A Ga atom (bonded to 4 O; 2.77 Å from the defect) at an O vacancy holding one H (charge +1; as H on metal; the missing O was bonded to 3 Ga; nearest metals Ga at 1.8 Å, Ga at 1.8 Å, Ga at 2.0 Å, Zn at 2.9 Å and Ga at 3.0 Å) in a-Ga-Zn-O (cation ratio Ga:Zn = 5:1) was studied in DFT-r2SCAN (remark: not checked against measurements; a learned potential made the glass; without the cell's charged background, about 0.2 eV higher per unit of positive charge; with the core hole its sign may differ), where its initial-state Ga 1s core-level binding energy shift relative to the Ga average in the defect-free film equals -0.17 eV and its initial-state contribution to the Ga 1s binding energy shift, referenced to the same atom with no defect present equals 0.01 eV.

Within DFT-r2SCAN, a Ga atom (bonded to 5 O; 3.65 Å from the defect) at an O vacancy (charge +2; the missing O was bonded to 2 Ga; nearest metals Ga at 1.9 Å, Ga at 2.7 Å, Ga at 2.8 Å, In at 2.8 Å and Ga at 3.1 Å) in a-In-Ga-O (cation ratio In:Ga = 1:2) (remark: not checked against measurements; a learned potential made the glass; without the cell's charged background, about 0.2 eV higher per unit of positive charge; with the core hole its sign may differ) is found to have an initial-state Ga 1s core-level binding energy shift relative to the Ga average in the defect-free film of 0.00 eV and an initial-state contribution to the Ga 1s binding energy shift, referenced to the same atom with no defect present of -0.02 eV.

A Ga atom (bonded to 4 O; 3.39 Å from the defect) at interstitial H (charge -1; as a hydroxyl; nearest metals Ga at 2.4 Å, Ga at 2.5 Å, Ga at 2.6 Å, Ga at 2.8 Å and Zn at 3.0 Å) in a-Ga-Zn-O (cation ratio Ga:Zn = 2:1) was studied in DFT-r2SCAN (remark: not checked against measurements; a learned potential made the glass; metals trap two of the electrons; includes a lasting rearrangement of the glass; without the cell's charged background, about 0.2 eV higher per unit of positive charge; with the core hole its sign may differ), where its initial-state Ga 1s core-level binding energy shift relative to the Ga average in the defect-free film equals 0.01 eV and its initial-state contribution to the Ga 1s binding energy shift, referenced to the same atom with no defect present equals -0.07 eV.

A Ga atom (bonded to 4 O; 2.69 Å from the defect) at an O vacancy (charge +2; the missing O was bonded to 2 Ga and 1 Zn; nearest metals Ga at 2.5 Å, Zn at 2.7 Å, Ga at 2.7 Å, Ga at 2.9 Å and Ga at 3.1 Å) in amorphous In-Ga-Zn-O (In:Ga:Zn = 1:2:1) was studied in DFT-r2SCAN (remark: not checked against measurements; a learned potential made the glass; without the cell's charged background, about 0.2 eV higher per unit of positive charge; with the core hole its sign may differ), where its initial-state Ga 1s core-level binding energy shift relative to the Ga average in the defect-free film equals 0.36 eV and its initial-state contribution to the Ga 1s binding energy shift, referenced to the same atom with no defect present equals 0.36 eV.

Within DFT-r2SCAN, a Ga atom (bonded to 4 O; 3.92 Å from the defect) at interstitial H (charge -1; as a hydroxyl; nearest metals Zn at 2.6 Å, Zn at 2.7 Å, In at 3.0 Å, Ga at 3.5 Å and In at 3.8 Å) in low-density amorphous InGaZnO₄ (4.75 g/cm³) (remark: not checked against measurements; a learned potential made the glass; the structure isn't a minimum in HSE06; metals trap two of the electrons, and in HSE06 such forms are almost never as stable as charge +1; includes a lasting rearrangement of the glass; without the cell's charged background, about 0.2 eV higher per unit of positive charge; with the core hole its sign may differ) is found to have an initial-state Ga 1s core-level binding energy shift relative to the Ga average in the defect-free film of 0.04 eV and an initial-state contribution to the Ga 1s binding energy shift, referenced to the same atom with no defect present of 0.04 eV.

A Ga atom (bonded to 5 O; 3.56 Å from the defect) at an O vacancy holding one H (charge -1; as H on metal; the missing O was bonded to 4 Ga; nearest metals Ga at 1.4 Å, Ga at 1.8 Å, Ga at 2.3 Å, Ga at 2.5 Å and Ga at 3.3 Å) in a-In-Ga-O (cation ratio In:Ga = 1:5) was studied in DFT-r2SCAN (remark: not checked against measurements; a learned potential made the glass; it may ionize in a larger cell; metals trap two of the electrons, and in HSE06 such forms are almost never as stable as charge +1; without the cell's charged background, about 0.2 eV higher per unit of positive charge; with the core hole its sign may differ), where its initial-state Ga 1s core-level binding energy shift relative to the Ga average in the defect-free film equals -0.48 eV and its initial-state contribution to the Ga 1s binding energy shift, referenced to the same atom with no defect present equals -0.24 eV.

A Ga atom (bonded to 4 O; 3.46 Å from the defect) at interstitial H (charge -1; as H on metal; nearest metals Zn at 1.6 Å, Zn at 1.7 Å, Ga at 2.7 Å, Zn at 3.0 Å and Ga at 3.5 Å) in a-Ga-Zn-O (cation ratio Ga:Zn = 1:2) was studied in DFT-r2SCAN (remark: not checked against measurements; a learned potential made the glass; usually not the lowest form at this charge; includes a lasting rearrangement of the glass; without the cell's charged background, about 0.2 eV higher per unit of positive charge; with the core hole its sign may differ), where its initial-state Ga 1s core-level binding energy shift relative to the Ga average in the defect-free film equals -0.08 eV and its initial-state contribution to the Ga 1s binding energy shift, referenced to the same atom with no defect present equals -0.12 eV.

A Ga atom (bonded to 4 O; 2.97 Å from the defect) at an O vacancy holding one H (charge +1; as H on metal; the missing O was bonded to 3 Ga; nearest metals Ga at 1.6 Å, Ga at 2.8 Å, Ga at 3.0 Å, Ga at 3.1 Å and Ga at 3.3 Å) in glassy Ga₂O₃ was studied in DFT-r2SCAN (remark: not checked against measurements; a learned potential made the glass; without the cell's charged background, about 0.2 eV higher per unit of positive charge; with the core hole its sign may differ), where its initial-state Ga 1s core-level binding energy shift relative to the Ga average in the defect-free film equals 0.53 eV and its initial-state contribution to the Ga 1s binding energy shift, referenced to the same atom with no defect present equals 0.14 eV.

Within DFT-r2SCAN, a Ga atom (bonded to 5 O; 3.29 Å from the defect) at an O vacancy (charge +2; the missing O was bonded to 4 Zn; nearest metals Zn at 1.8 Å, Zn at 2.1 Å, Zn at 2.4 Å, Zn at 2.5 Å and Ga at 3.0 Å) in a-Ga-Zn-O (cation ratio Ga:Zn = 1:1) (remark: not checked against measurements; a learned potential made the glass; without the cell's charged background, about 0.2 eV higher per unit of positive charge; with the core hole its sign may differ) is found to have an initial-state Ga 1s core-level binding energy shift relative to the Ga average in the defect-free film of 0.24 eV and an initial-state contribution to the Ga 1s binding energy shift, referenced to the same atom with no defect present of 0.14 eV.

A Ga atom (bonded to 5 O; 3.68 Å from the defect) at an O vacancy holding one H (charge +1; as H on metal; the missing O was bonded to 3 In and 1 Zn; nearest metals In at 2.2 Å, In at 2.5 Å, Zn at 2.5 Å, In at 2.5 Å and In at 3.0 Å) in amorphous In-Ga-Zn-O (In:Ga:Zn = 1:3:6) was studied in DFT-r2SCAN (remark: not checked against measurements; a learned potential made the glass; without the cell's charged background, about 0.2 eV higher per unit of positive charge; with the core hole its sign may differ), where its initial-state Ga 1s core-level binding energy shift relative to the Ga average in the defect-free film equals 0.03 eV and its initial-state contribution to the Ga 1s binding energy shift, referenced to the same atom with no defect present equals 0.17 eV.

A Ga atom (neighbours O at 1.84, 1.84 and 1.85 Å; H at 1.63 Å; nearest metal In at 3.04 Å; 1.63 Å from the defect) at an O vacancy holding one H (charge +1; as H on metal; the missing O was bonded to 1 In, 2 Ga and 1 Zn; nearest metals Ga at 1.9 Å, In at 2.4 Å, Zn at 2.5 Å, Ga at 2.6 Å and Ga at 3.5 Å) in amorphous In-Ga-Zn oxide (In:Ga:Zn = 3:2:1) was studied in DFT-r2SCAN (remark: not checked against measurements; a learned potential made the glass; without the cell's charged background, about 0.2 eV higher per unit of positive charge; with the core hole its sign may differ), where its initial-state Ga 1s core-level binding energy shift relative to the Ga average in the defect-free film equals 0.54 eV and its initial-state contribution to the Ga 1s binding energy shift, referenced to the same atom with no defect present equals 0.38 eV.

Within DFT-r2SCAN, a Ga atom (bonded to 4 O; 3.61 Å from the defect) at an O vacancy (charge 0; the missing O was bonded to 3 In; nearest metals In at 1.6 Å, In at 1.8 Å, In at 2.3 Å, Ga at 3.6 Å and In at 3.8 Å) in a-In-Ga-O (cation ratio In:Ga = 3:1) (remark: not checked against measurements; a learned potential made the glass; with the core hole its sign may differ) is found to have an initial-state Ga 1s core-level binding energy shift relative to the Ga average in the defect-free film of -0.27 eV and an initial-state contribution to the Ga 1s binding energy shift, referenced to the same atom with no defect present of 0.04 eV.